With r2SCAN+rVV10, we obtain for Cr5Rh (P4/mmm) (remark: doubtful) a DOS near E_F (about ±0.4 eV) of 0.640 states/eV per atom, a spin polarisation of the electronic states near the Fermi level of 73.88 % and a maximum site-projected spin moment of 2.717 μ_B.